crystal	system	functional	remark	surface stress along the 5.12 Å cell edge (tensile positive) [N/m]	surface stress f_⊥ (perpendicular to the 5.12 Å cell edge, positive for tension) [N/m]	absolute shear surface stress along the 5.12 Å lattice vector [N/m]
a free-standing (11-20) film of 6 cation layers cut from α (corundum, R-3c) Al2O3	indexed on a 4.8 × 4.8 × 13.0 Å cell, with 2 × (O replaced by 2 F) on each face per 36 Å² cell	r2SCAN+rVV10	not checked against measurements	-1.32	1.20	0.95
a free-standing (210) film of 6 cation layers cut from brookite (Pbca) TiO2	indexed on a 9.2 × 5.4 × 5.1 Å cell, bare	r2SCAN+rVV10	not checked against measurements	-2.84	0.13	0.00